Task: estimate the DFT-PBEsol result for off-center substitutional F at the W site in tungsten (W) (Im-3m, no. 229) (remark: not checked against measurements).
Answer: site energy of F relative to its most favourable site, E_f − E_f,min 0.00 eV

Task: estimate the DFT-PBEsol result for a F interstitial in Ru2Al3 (I4/mmm, no. 139) (remark: not checked against measurements).
Answer: formation energy relative to the most stable F site in the extreme Ru-rich limit, where a native defect has zero formation energy 0.09 eV, formation energy relative to the most stable F site in the extreme Al-rich limit, where a native defect has zero formation energy 1.99 eV and relative formation energy of F (most stable site = 0) at chemical potentials midway between the two limits 0.90 eV